Simulation summary

At the r2SCAN+rVV10 level, cubic MgBiEr<sub>3</sub>Se<sub>3</sub> (Pm-3m, cubic) shows a ratio of the two largest principal plasma energies (smaller/larger) of 1, a total solar absorptance of a smooth, flat surface of 56 %, a light transmittance τ<sub>v</sub> of a layer of thickness 200 nm under daylight illumination of 5 %, a localized surface plasmon resonance quality factor −ε<sub>1</sub>/ε<sub>2</sub> at 555 nm of 0.00, a reflectance (555 nm) of 12 % and a reflectivity difference ΔR between polarisations at λ = 555 nm of 0 points.